First-principles data

| formula | space group | method | computed difference between the minimum direct gap and the fundamental gap with the TASK functional [eV] |
|---|---|---|---|
| tetragonal LiMgPS4 | No. 82 | TASK | 0.22 |